SiC4 (space group R3m, No. 160), neutral carbon vacancy (V_C) (site 1 of 8), 40-atom cell, Si-rich; LDA (remark: doubtful: it includes the strain energy of another functional's geometry); defect formation energy: 4.45 eV
SnSiO4 (space group P-421m, No. 113); PBEsol+D3(BJ) (remark: doubtful: it includes the strain energy of another functional's geometry); E_form: -2.15 eV atom⁻¹
Ti2TaWN2 (space group P4mm), neutral N vacancy (next to 4 Ta, 1 Ti and 1 W), 24-atom cell, from the pure elements; PBEsol; defect formation energy: 2.06 eV
Ca2F3Cl (space group R3m, No. 160); PET-MAD-S 1.6 (machine-learned potential); minimum optical phonon frequency ω_min at the Γ point (imaginary modes negative): 102.3 cm-1